Calculated properties

* Sc<sub>3</sub>FeC<sub>4</sub>(010) slab in Immm, #71, slab thickness = 10.8 Å: HSE06 calculated band gap E<sub>g</sub> 0.00 eV [observed: bulk Sc3FeC4 (Immm): band gap 0 eV (a metal, no gap)]
* Pt<sub>2</sub>Ni<sub>3</sub>Si<sub>2</sub> in C2/m, #12: SevenNet-0 (machine-learned potential) cell volume per atom 12.7 Å³/atom
* PdCo7Si2Ge2 in Pm, neutral B interstitial, 24-atom cell, from the pure elements: r²SCAN ΔE<sub>f</sub> 1.26 eV
* Pb<sub>3</sub>Sn<sub>2</sub>Se<sub>5</sub>(11-20) slab in R-3m, #166, slab thickness = 6.4 Å: LDA calculated band gap E<sub>g</sub> 0.00 eV
* RuI<sub>3</sub> in P-31m, #162, Co on the Ru site (Co<sub>Ru</sub>), on 1 of 6 sublattice sites: rVV10 density of states within about 0.4 eV of the Fermi energy 0.969 states/eV per atom, DOS spin polarization near E<sub>F</sub> -20.84 %, net μ<sub>spin</sub> per cell 3.412 Bohr magnetons, highest spin moment of any atom 0.446 Bohr magnetons
* 2H-SnS2 in P-3m1, Bi substituting for Sn, 1 in 9: r2SCAN+rVV10 calculated E<sub>gap</sub> (HOMO-LUMO) 0.000 eV
* Li<sub>4</sub>CuNCl<sub>2</sub>(010) slab in Immm, #71, slab thickness = 14.7 Å: WC (remark: doubtful: it includes the strain energy of another functional's geometry) surface formation energy 0.39 J/m^2
* TaNbN in P-3m1, W substituting for Nb, 1 in 8: r2SCAN+SOC density of states within about 0.4 eV of the Fermi energy 0.439 states/eV per atom